{"formula": "Pd2PtZn2", "sg": "Cmmm", "xc": "r²SCAN", "mean Bader charge on palladium atoms [e]": -0.27, "mean Bader charge on platinum atoms [e]": -0.66, "mean Bader charge on zinc atoms [e]": 0.60}
{"formula": "Sc3Ni11Ge4", "sg": "P63/mmc", "xc": "r²SCAN", "enthalpy of formation [eV/atom]": -0.46}